Simulation summary

ordered InSb0.2As0.8 [No. 139]
functional: DFT (PBEsol)
D(E) averaged from about 0.2 eV below to about 0.2 eV above E_F: 0.552 states/eV per atom

BaAgBr6 [No. 166]
functional: r2SCAN-L
D(E) averaged from about 0.2 eV below to about 0.2 eV above E_F: 0.402 states/eV per atom

Hf2MoPt [No. 123]
functional: DFT (PBEsol)
D(E) averaged from about 0.2 eV below to about 0.2 eV above E_F: 0.687 states/eV per atom
mean Fermi velocity ⟨v_F⟩: 4.122 10⁵ m/s
Hill shear modulus: 71.41 GPa
Young's modulus E in the Hill approximation: 190.2 GPa
elastic stiffness c11: 285.9 GPa
elastic stiffness c12: 157.3 GPa

Sc4As2PSe [No. 123]
functional: DFT (r2SCAN)
D(E) averaged from about 0.2 eV below to about 0.2 eV above E_F: 0.214 states/eV per atom
Hill shear modulus: 65.27 GPa
Young's modulus E in the Hill approximation: 159.5 GPa
elastic stiffness c11: 214.1 GPa
elastic stiffness c12: 36.38 GPa
elastic stiffness c13: 36.29 GPa

Hf3Zr3GeSi2 [P-62m], +1% biaxial strain in the (11-20) plane
functional: r2SCAN+SOC
D(E) averaged from about 0.2 eV below to about 0.2 eV above E_F: 0.517 states/eV per atom

CaFe3O4 [No. 221], uud state
functional: DFT (PBEsol)
D(E) averaged from about 0.2 eV below to about 0.2 eV above E_F: 1.279 states/eV per atom
spin polarisation near the Fermi level: -10.89 %
maximum site-projected spin moment: 3.382 μ_B
energy referenced to the calculation started from parallel spins: 168.8 meV per Fe atom

VTaNbN3 [No. 156]
functional: DFT (LDA)
D(E) averaged from about 0.2 eV below to about 0.2 eV above E_F: 0.591 states/eV per atom

VTi2Si2C5 [No. 156], under biaxial strain of -1.5% in the (11-20) plane
functional: hybrid DFT (HSE06)
D(E) averaged from about 0.2 eV below to about 0.2 eV above E_F: 0.181 states/eV per atom
spin polarisation near the Fermi level: 72.87 %
maximum site-projected spin moment: 0.351 μ_B